Simulation summary

[r2SCAN] amorphous InGaZnO4, O atom (bonded to 1 Ga and 2 Zn; 3.88 Å from the defect) at an O vacancy holding one H (charge -1; as H on metal; the missing O was bonded to 1 In and 3 Zn; nearest metals In at 1.4 Å, Zn at 2.2 Å, Zn at 2.4 Å, Zn at 3.0 Å and In at 3.2 Å) (remark: not checked against measurements; a learned potential made the glass; metals trap two of the electrons, and in HSE06 such forms are almost never as stable as charge +1; includes a lasting rearrangement of the glass; without the cell's charged background, about 0.2 eV higher per unit of positive charge; with the core hole its sign may differ): ΔEB(O 1s, initial state) with respect to the pristine-film O average = -0.51 eV, O 1s binding energy shift in the initial-state approximation, relative to the same atom without the defect = -0.23 eV